Simulation summary

Mn6Co5Ga (space group Cmmm), (010) surface, 6.0 Å film by HSE06 hybrid DFT (remark: doubtful: it includes the strain energy of another functional's geometry) -> surface energy 1.7 J/m²